Simulation summary

In₄NSb₃ (#25) by BEEF-vdW => computed band-gap energy 0.0 eV
CIF3 (Cmc21), +1.5% biaxial strain in the (010) plane, other dimensions held by HSEsol => computed band-gap energy 4.7 eV